Task: estimate the ωB97M-V//r2SCAN+rVV10 result for TaCl5 adsorbed on model SiOCH: methylated a-SiO$_{2}$, 2.8 Si-CH$_{3}$ nm⁻², 1.4 OH nm⁻² (cell footprint 1.45 nm²) (remark: not checked against measurements; one patch of a glass that a learned potential made; the slab may have a lower form).
Answer: molecular E$_{ads}$, negative for exothermic adsorption -1.06 eV